DFT results

formula  symmetry  case  theory  remark  result
low-density amorphous InGaZnO4 (5.53 g/cm³)  -  O atom (bonded to 1 In, 1 Ga and 1 Zn; 3.94 Å from the defect) at interstitial H (charge -1; as H on metal; nearest metals Ga at 1.6 Å, In at 2.5 Å, In at 2.5 Å, Zn at 2.6 Å and Ga at 2.6 Å)  r2SCAN meta-GGA  such values missed their lab check; a learned potential made the glass; usually not the lowest form at this charge  C_Q(¹⁷O) 5.76 MHz; η (EFG) 0.71
the asymmetric 43.1° grain boundary (3 -15 5)/(13 -9 3) (Σ37) in fcc Cu  -  -  RPBE  not checked against measurements  grain boundary energy 0.86 J/m^2
monoclinic ordered Ga0.125Al0.875N  Cm, monoclinic  Fe replacing Ga, ordered alloy  HSE06 hybrid DFT  this method missed its lab check on levels  spectral width of the emission at T = 300 K (h⁺ capture, initial q = -1) 0.59 eV
(312) twin boundary in rutile SnO2  -  -  r2SCAN meta-GGA  not checked against measurements  single-crystal cleavage work parallel to the boundary planes 4.09 J/m^2
a-SiO2 (4.1 OH/nm²)  -  reaction EtOH → OEt* + H* (by O-H scission, opening one of the surface's Si-O bonds; EtOH = ethanol), lateral cell area: 1.45 nm²  rev-vdW-DF2//r2SCAN+rVV10  r2SCAN+rVV10 missed its lab check on barriers; a lower path may exist; one patch of a glass that a learned potential made; the slab has a lower form  activation energy E_a referenced to the adsorbed state 1.39 eV; apparent barrier (transition state vs. separated reactants) 0.42 eV
monolayer of MoS2  -  one impact of a neutral 25 eV Ar atom, incident along the normal, on a line that passes 0.98 Å from S at the top and 1.12 Å from Mo 1.6 Å below the top, slab at 0 K, depths below the host's highest atom, negative above it  r2SCAN molecular dynamics  one trajectory, not a mean  ΔE_pot at 72 fs 15.84 eV; ΔE_pot at 92.3 fs 18.10 eV; ΔE_pot at 109.3 fs 16.46 eV; ΔE_pot at 140 fs 11.73 eV; ΔE_pot at 155.1 fs 9.57 eV; ΔE_pot at 196 fs 12.23 eV
Zn in place of one Ta atom 0.8 Å below the Si-terminated TaSi2(10-12) surface  -  Zn relaxes off the site  r2SCAN+rVV10 on rescaled rev-vdW-DF2 geometries  the same calculation in rev-vdW-DF2 missed its lab check on pure metals  E_sub (Zn replacing Ta, solid Zn and Ta as references) 1.87 eV; E_segr from a like site at 4.2 Å depth to this site (negative if exothermic) -2.10 eV
an isolated pair of neutral Ne and La atoms  -  lowest electronic state found, relative to the separate atoms  scalar-relativistic LDA  not checked against measurements  V(r = 1.8 Å) 3.418 eV; V(r = 2 Å) 1.389 eV; V(r = 2.2 Å) 0.533 eV; V(r = 2.4 Å) 0.169 eV; V(r = 2.6 Å) 0.045 eV; V(r = 2.8 Å) 0.007 eV